Computed values

MACE-MPA-0 (machine-learned potential) run on tetragonal CoPt3 (I4/mmm), Zn atom occupying a Co lattice site (Zn_{Co}), substitution level 1/8 finished: energy of substitution = -0.94 eV